Computed values

Q: What does ωB97M-V//ωB97X-D3(BJ) give for the gas-phase dissociation MgCl(NMe2)⁻ → MgCl⁻ + NMe2 (remark: not checked against measurements)?
A: The fragmentation energy at 0 K is 1.91 eV.

Task: estimate the ωB97M-V//ωB97X-D3(BJ) result for the breakup of the free negative ion ZrBr4⁻ into ZrBr3⁻ and Br fragments (remark: not checked against measurements; a ground state's spin is unsure).
Answer: fragmentation energy at 0 K 4.44 eV

Task: estimate the ωB97M-V//ωB97X-D3(BJ) result for the reaction Ni(CO)(PH3)⁺(g) → Ni(CO)(g) + PH3⁺(g) (remark: not checked against measurements; unsure, as CCSD(T) disagrees; the double hybrid and the other functionals disagree).
Answer: fragmentation energy at 0 K 4.86 eV

Task: estimate the ωB97M-V//ωB97X-D3(BJ) result for the breakup of the free negative ion SiCl2I2⁻ into SiCl2I⁻ and I fragments (remark: not checked against measurements).
Answer: fragmentation energy at 0 K 1.33 eV

Q: What does ωB97M-V//ωB97X-D3(BJ) give for the dissociation of gaseous SiCl2(OSiH3)⁻ into SiCl2⁻ and SiH3O (remark: not checked against measurements)?
A: The fragmentation energy at 0 K is 5.33 eV.

Task: estimate the ωB97M-V//ωB97X-D3(BJ) result for the reaction Sc(SiH3)Cl2⁺(g, rearranged) → Sc(SiH3)Cl(g) + Cl⁺(g) (remark: not checked against measurements; unsure, as CCSD(T) disagrees).
Answer: fragmentation energy at 0 K 10.29 eV

Q: What does ωB97M-V//ωB97X-D3(BJ) give for the gas-phase unimolecular decomposition of the WOCl4(OH2) cation to the WOCl4 cation and neutral H2O (remark: not checked against measurements)?
A: The fragmentation energy at 0 K is 1.07 eV.

Q: What does ωB97M-V//ωB97X-D3(BJ) give for the gas-phase dissociation CuCl(vtms)⁻ → Cu(vtms) + Cl⁻ (vtms: vinyltrimethylsilane) (remark: not checked against measurements)?
A: The fragmentation energy at 0 K is 2.31 eV.